First-principles data

compound & system & functional & remark & result \\
\hline
perovskite compound LaAlO$_3$ & (001) film at +2% biaxial strain, space group Imma, pseudocubic axes a ≤ b & PBEsol & not checked against measurements & unit cell parameter a 3.855 angstrom; b-axis length 3.855 angstrom; c 3.718 angstrom; cell volume divided by the number of formula units 55.25 Å³; avg. ∠M–X–M (X = anion linking MX₆ octahedra) 166.7 deg \\
isolated sodium adatom on an unsupported 2H-MoS$_2$ monolayer & - & HSE06 & depends on the cell's size; not checked against measurements & binding energy of the free neutral atom to the sheet (positive if bound) 1.24 eV \\
amorphous InGaZnO4 & Zn atom (neighbours O at 1.93, 1.98, 2.07 and 2.14 Å; nearest metal Ga at 3.06 Å; 2.06 Å from the defect) at an O vacancy (charge +2; the missing O was bonded to 1 Ga and 3 Zn; nearest metals Zn at 2.1 Å, Zn at 2.1 Å, Ga at 2.1 Å, Zn at 2.3 Å and Ga at 3.1 Å) & r2SCAN & not checked against measurements; a learned potential made the glass; without the cell's charged background, about 0.2 eV higher per unit of positive charge; with the core hole its sign may differ & initial-state Zn 1s core-level binding energy shift relative to the Zn average in the defect-free film 0.94 eV; defect-induced initial-state shift in the Zn 1s binding energy of the same atom 0.55 eV \\
the reaction Co(NO)* → Co* + NO* on Co(0001) & - & harmonic transition-state theory on r²SCAN+rVV10//rev-vdW-DF2 & the same calculation in rev-vdW-DF2 missed its lab check on barriers & log10 of the reverse rate coefficient in s⁻¹ per surface site at 300 °C, for unit coverages of the reacting species 11.4 \\
gaseous SnH2Cl2 & name: dichlorodihydridotin & PBE0-D3(BJ)//ωB97X-D3(BJ) & not checked against measurements & vertical ionization energy 10.96 eV; ionization energy (adiabatic) 10.49 eV; adiabatic electron affinity E$_{ea}$ 1.43 eV; first VDE of the corresponding monoanion 3.06 eV \\
isolated neutral Al–Cu diatomic system & lowest electronic state found, spin-unrestricted & scalar-relativistic r²SCAN & - & ⟨S²⟩(R = 1.8 Å) 0.00; ⟨S²⟩(R = 2 Å) 0.00 \\
wurtzite Al0.75Sc0.25N with Mg on 6.25% of the cation sites and compensating vacancies on 2.08% of the N sites & stress-free, one quasi-random Al33Sc12Mg3N47 cell & LDA & the same calculation in HSE06 missed its lab check & calculated band-gap energy (counting any defect levels) 1.39 eV \\
HF on fluorinated monoclinic HfO$_2$(001) with F_br at 7.6 nm⁻² & coverage 0.95 per nm², reacted: split into F (on Hf) and H (on O), 1 F-H bond opened & ωB97M-V//r²SCAN+rVV10 & not checked against measurements; one of several forms of this termination; the surface is metastable, as it has a lower form & reactive adsorption energy from the gas (negative if exothermic) -1.66 eV \\
acid dissociation [Zr(OH)$_5$(H$_2$O)]⁻ ⇌ [Zr(OH)$_6$]²⁻ + H⁺ in aqueous solution & - & DLPNO-CCSD(T)/CBS//B3LYP-D4 plus ωB97M-V/SMD solvation with no outer waters and a literature proton hydration energy & the same calculation in ωB97M-V/SMD missed its lab check; the method's mean absolute error on like measurements is 4.4 log units & pKa (25 °C) 15.2 \\
gaseous CuCl(OH) & name: chloro(hydroxo)copper & PBE0-D3(BJ)//ωB97X-D3(BJ) & not checked against measurements; the double hybrid and the other functionals disagree & vertical EA 3.04 eV; adiabatic electron affinity E$_{ea}$ 3.12 eV; first VDE of the corresponding monoanion 3.31 eV \\
solid Co(C8H12)(C9H7) (C8H12 has SMILES CC1=C(C)C(C)=C1C, C9H7 has SMILES c1cc[c-]2cccc2c1) & molecular crystal, space group P21, 2 formula units per primitive cell & r²SCAN-D4//rev-vdW-DF2 & the same calculation in rev-vdW-DF2 missed its lab check on differences between like compounds & electronic energy change on sublimation (no vibrational terms) 96.1 kJ/mol; enthalpy change on sublimation at 298 K 90.3 kJ/mol; D4 dispersion contribution to the static sublimation energy 65.0 kJ/mol \\
gaseous SiF3(OAc) & name: (acetato)trifluorosilane & ωB97M-V//ωB97X-D3(BJ) & - & root-mean-square (RMS) radius of the orbital occupied by the extra electron in the geometry-optimized anion 1.6 angstrom \\
reaction C$_2$H$_5$Br(g) → CH$_2$BrCH$_2$(g) + H(g) & parent molecule: bromoethane & PBE0-D3(BJ)//ωB97X-D3(BJ) & not checked against measurements & dissociation energy at 0 K 4.06 eV \\
clean β-Si$_3$N$_4$(0001) surface & etch step *NH + HCl(g) → Cl (on 1 Si) + *NH-H (HCl splitting its H-Cl bond; once the site has reacted with 1 HCl), 1.50 nm² cell & r²SCAN+rVV10 & the surface is metastable, as it has a lower form & change in zero-point energy upon adsorption, before reaction 0.06 eV; zero-point vibrational energy (ZPVE) contribution to the reaction energy from isolated reactants to product 0.20 eV \\
amorphous In-Ga-Zn oxide (In:Ga:Zn = 3:1:1) & O atom (bonded to 1 In and 2 Zn at 1.89 to 2.02 Å), defect-free, quenched sample 3 & r²SCAN with semicore states & such values missed their lab check; a learned potential made the glass & ¹⁷O quadrupolar coupling constant C_Q 5.00 MHz \\
a free-standing (001) film of 8 cation layers cut from monoclinic (P21/c) Hf0.5Zr0.5O2 & Hf and Zr in alternate planes, with 2 H2O taken up on each face per 27 Å² cell & r²SCAN+rVV10 & not checked against measurements; sensitive to the arrangement of H & distance between cation planes 7 and 8, counting from the side with the higher vacuum potential 2.626 angstrom \\